DFT-PBEsol run on isolated Zr adatom at a close-packed step edge of Nb(110) (remark: the same calculation in r2SCAN+rVV10 missed its lab check on metal adatoms) finished: adsorption energy at the step foot, relative to the free atom (negative = bound) = -7.092 eV
r²SCAN ΔSCF run on amorphous multicomponent oxide with In, Ga and Zn cations in a mole ratio of 3:1:2, nearest metal to an H on metal at an O vacancy holding two H (charge +2) (remark: not checked against measurements; a learned potential made the glass; without the cell's charged background, about 0.2 eV higher per unit of positive charge; some sites include a lasting rearrangement of the glass) finished: In 3d ⟨ΔEb⟩ over 4 In sites (zero at the mean In binding energy of the film without defects) = 0.26 eV, min. ΔBE(In 3d) (4 In sites, vs. mean In BE of the defect-free film) = -0.09 eV, In 3d binding energy minus its mean over In atoms in the defect-free film, highest of 4 sites where the atom in question is In = 0.50 eV
DD-PBE0 on HSE06 geometries run on 4H-carborundum, C_Si–C_i, 4H polytype, charge -1, spin 1/2, on the quasi-cubic site of Si, about Cs symmetry, nucleus: Si with 4 C at 1.83 to 1.89 Å, 2.67 Å from the atom with the most spin, mean of 2 alike finished: net unpaired spin inside the atomic Voronoi polyhedron = 0.032 electrons
rev-vdW-DF2 run on Sn_5 cluster on a 1T-PtSe2 monolayer, unreacted with the surface (remark: the same calculation in r2SCAN+rVV10 missed its lab check) finished: ΔE(upright or heaped − flat-lying) = -0.22 eV
r²SCAN + T-matrix run on AlN (aluminium nitride), point defect Co_i, charge -1 (remark: not checked against measurements; the defect's scattering is probably a little low; a charged defect's resonance can depend on the cell's size) finished: lowest resonant phonon-scattering frequency, sharp or broad, from the scattering phase shifts = 4.5 THz
harmonic transition-state theory on optB88-vdW//rev-vdW-DF2 run on the reaction PtHF5* → PtF5* + H* on Pt(111) (remark: the same calculation in rev-vdW-DF2 missed its lab check on barriers; the path may rise further; only an estimate, as no saddle converged; further bonds break past the saddle) finished: log10 k_fwd (s⁻¹) at 200 °C = 1.3, log10 k_fwd (s⁻¹) at 300 °C = 3.3, log10 k_fwd (s⁻¹) at 400 °C = 4.6, common logarithm of the rate constant of the back reaction in s⁻¹ per site, at 300 °C and unit coverages = 1.5
r²SCAN on r²SCAN+rVV10 geometries run on hydroxylated wurtzite ZnO(0001) (5.6 bridging OH/nm²), surface Zn atom (bonded to 3 O, and to F of the adsorbate; 1.4 Å below the adsorbate-free surface's top heavy atom; one of 2 alike) beside reacted NF3 (split into NO (with O from the slab, on O) and 3 × F (on Zn)), coverage 0.92 per nm² (remark: the slab has an unscreened polarization field; other products may be lower) finished: ground-state Bader charge of Zn = 1.30 e, Bader charge on core-ionised Zn, counting the hole's positive charge = 1.89 e
RPBE run on isolated Co adatom at the A-type step (square microfacet) of Ru(0001) (remark: the same calculation in r2SCAN+rVV10 missed its lab check on barriers) finished: Ed on the upper terrace (hop mechanism) = 0.270 eV, step-edge diffusion barrier (hopping along the step's foot) = 0.765 eV, activation energy for hopping down over the step edge, starting at the upper edge = 0.542 eV, saddle-point energy for hopping down the step relative to the terrace-diffusion saddle point = 0.411 eV, step-descent barrier by exchange, from the upper step edge = 0.655 eV, ESB for descent by exchange (descent transition state relative to terrace transition state) = 0.525 eV
r²SCAN+rVV10 on r²SCAN geometries run on extra tungsten atom in a bond-switched, ordinary-density glassy SiO2 model, charge 0, mean over cells' lowest sites (remark: not checked against measurements; the glass is a bond-switching model) finished: E_sol vs. bulk W = 5.75 eV, insertion energy relative to an isolated W atom = -2.60 eV
r²SCAN+rVV10//rev-vdW-DF2 run on AlHI2* dissociating to AlHI* + I* on Al/Cu-terminated η2-CuAl(001) (b < c < a) (remark: this method puts whole depositions too far uphill) finished: reaction energy relative to isolated adsorbed species, without coadsorbate interactions = -0.10 eV
r²SCAN+rVV10 on rescaled r²SCAN geometries run on hexagonal ZrB2 (zirconium boride) (P6/mmm, hexagonal), F at a vacancy trap on the B sublattice, F next to 3 Zr and 4 B, including the vacancy's formation, F taken from HF with release of H2, removed B referred to the pure element (remark: not checked against measurements) finished: solution energy E_sol excluding zero-point energy = 5.30 eV, energy of solution corrected for zero-point vibrations using r2SCAN frequencies = 5.27 eV
DFT-r2SCAN run on hexagonal AlTi2N (P6_3/mmc, hexagonal), interstitial oxygen (O_i) diffusion, at the highest saddle for diffusion within the (001) plane, O next to 2 Al and 1 Ti finished: lower vibrational energy ħω of O perpendicular to the migration path (host atoms fixed) = 57 meV, ħω of O (stiffer of two modes perpendicular to the path, fixed host) = 65 meV
RPBE ΔSCF on r²SCAN+rVV10 geometries run on adsorbate-free Ta(110), C atom (in C4O4W; bonded to O and W, and to 3 Ta of the surface; C-O 1.43 Å, C-W 2.15 Å, C-surface Ta 2.21 to 2.45 Å) of the adsorbed product of the step W(CO)5* → W(CO)4* + CO* (earlier: W(CO)6 dissociates at its bond to CO), coverage 0.81 per nm² (remark: its lab check passed, but had no case like this; the product may have lower forms) finished: binding energy of the C 1s photoemission line (zero at the Fermi level, calibrated using one measured line) = 284.15 eV
r²SCAN+rVV10 run on isolated Bi adatom at the A-type step (square microfacet) of Hf(0001) (remark: the program warned about an electronic state; the slab's magnetism may be an artefact) finished: step-foot site energy referenced to the terrace = -0.633 eV
binary-encounter-Bethe (BEB) theory on G0W0 levels//ωB97X-D3(BJ) run on gaseous InCl2(SMe), name: dichloro(methanethiolato)indium (remark: this method missed its lab check) finished: peak value of the total electron ionisation cross-section Q_ion = 17.6 Å²
DFT-HSE06 run on B4C (Cm), interstitial Ag (remark: a lower state may be missing; less sure for a partly filled d or f shell; the host's gap may be too narrow; this method missed its lab check) finished: transition level (+1/-1) above Ev = 2.67 eV, transition level (+1/-1) below Ec = 1.14 eV
rev-vdW-DF2//r²SCAN+rVV10 run on initially bare Mo(211), after adsorbing 16.5 N per nm², reaction 1/2 N2(g) → N(surface), 0.97 nm² cell (remark: r2SCAN+rVV10 missed its lab check; a rebuilt layer, which a real surface needn't reach; its electronic state is in doubt; r2SCAN+rVV10's magnetism here may be an artefact) finished: mean reaction energy between zero coverage and this coverage = -1.29 eV, incremental reaction energy, averaged from 12.4 per nm² up to this coverage = -0.67 eV
r²SCAN+rVV10 run on bare buckled-dimer Ge(100), p(2×2) cell, following iodine adsorption to 7.8 × 10¹⁴ cm⁻², 1.28 nm² cell (remark: a rebuilt layer, which a real surface needn't reach; this method missed its lab check on level shifts) finished: modification-induced vacuum level shift, measured against the potential deep inside the slab = 0.89 eV
rev-vdW-DF2 run on one Ir atom filling a single Rh vacancy 2.3 Å beneath the Al/Rh-terminated (110) facet of RhAl (remark: this method missed its lab check on pure metals) finished: E_f(Ir_Rh) with respect to solid Ir and Rh = 0.29 eV
DFT-HSE06 run on Si (elemental silicon), Zn_Si–Cr_i, charge 0, spin 2, about Cs symmetry, nucleus: Zn with 4 Si at 2.28 to 2.53 Å and 1 Cr at 2.45 Å, part of the defect, 2.45 Å from the atom with the most spin finished: ⁶⁷Zn quadrupolar coupling constant CQ = -37.8 MHz, electric field gradient asymmetry parameter = 0.77, net unpaired spin inside the atomic Voronoi polyhedron = -0.037 electrons, s-orbital spin population in the atom's PAW sphere = -0.003 electrons, p contribution to the site's PAW-sphere spin magnetisation = -0.027 electrons, d contribution to the site's PAW-sphere spin magnetisation = 0.005 electrons
DFT-r2SCAN run on rearranged form of amorphous SiO2 with OH, then modified (added HCl: 2.8 per nm²), recoil ejection of Cl from the surface, kick along the outward normal to the Cl atom, which has no covalent bonds to the surface and lies 0.25 Å below the highest atom, 1.45 nm² cell at 0 K (remark: a learned potential made the glass) finished: Cl-H distance at its nearest contact with the surface (before the kick) = 1.85 Å, Bader charge on the kicked Cl atom before the kick = -0.70 e
DD-PBE0 on HSE06 geometries run on zinc-blende GaAs (F-43m), Zn on Ga's site next to a vacancy of As, charge +1, spin 1/2, about Cs symmetry, nucleus: As with 4 Ga at 2.45 to 2.47 Å, 2.46 Å from the atom with the most spin, mean of 2 alike (remark: this charge is never the stable one) finished: CQ(⁷⁵As) = 30.1 MHz, net unpaired spin inside the atomic Voronoi polyhedron = 0.038 electrons
RPBE + harmonic transition-state theory on rescaled r²SCAN geometries and vibrations run on orthorhombic IrSi (iridium monosilicide) (Pnma, orthorhombic), interstitial phosphorus (P_i) diffusion, at rest P takes a site of Si and pushes that atom out, in the slowest direction, along [001] (remark: not checked against measurements; the lowest interstitial has a host atom off its site, which may take a high barrier to reach; in the undisturbed crystal it would dissolve less, bind to vacancies more strongly and perhaps move faster; one saddle of the network is mostly a move of host atoms, with an assumed prefactor; one hop wasn't confirmed by a DFT saddle, so a barrier may be higher; most of the impurity would be trapped at vacancies, so a measured diffusivity would be lower) finished: base-10 logarithm of the diffusivity D (m²/s) at 100 °C = -26.7, base-10 logarithm of the diffusivity D (m²/s) at 400 °C = -17.7, base-10 logarithm of the diffusivity D (m²/s) at 800 °C = -13.7, diffusion activation energy Q (from the slope of the Arrhenius plot at 400 °C) = 1.47 eV, log10 D0 (D0 in m²/s, T = 400 °C) = -6.7
rev-vdW-DF2 run on hydroxylated (001) face of monoclinic-phase HfO2 with bridge-bonded OH at an areal density of 7.6 nm⁻², band of the bend of OH bonded to two Hf (the highest in wavenumber of 4 such; 3 modes per cell) at the reacting site before the step O-H* + (O)2HfCl2* → (O)3HfCl* + HCl (earlier: HfCl4 binds at O-H and loses Cl as HCl, then the grafted group loses Cl as HCl to another O-H; one surface proton had also moved), 1.1 nm² cell (remark: such values missed their lab check in r2SCAN+rVV10) finished: intensity-weighted band center in the harmonic approximation = 1134 cm⁻¹